DFT results

optB88-vdW on rev-vdW-DF2 geometries gives an ordered monolayer of the alkyne C12H5F17 (R-C≡CH → RCC* + ½ H2, R = 1H,1H,2H,2H-perfluorodecyl) on bare Cu(111) (2.6 molecules per nm², 1 per cell) (remark: not checked against measurements; noisy by about 0.05 eV) a work function of the uncoated surface of 5.09 eV.